## cubic Al in Fm-3m, complex of off-centre F_Al with one H interstitial, separated by 2.66 Å, 1 host atom adjacent to both, 3 Al around F, 4 Al around H, 108-site supercell
RPBE on rescaled r²SCAN geometries results
remark: not checked against measurements; may include binding to the vacancy beside F; the interaction reaches far, so further shells and periodic images may matter
binding energy (positive for attraction): 0.027 eV